Calculated properties

According to PBE, Pb₂HfZrO₆ in P4/mmm has a calculated smallest direct gap of 2.432 eV.
At the r2SCAN+D4 level, Li₄Ga₄SSe₇ in P3m1 (remark: doubtful: it includes the strain energy of another functional's geometry) shows a formation energy of -0.72 eV per atom.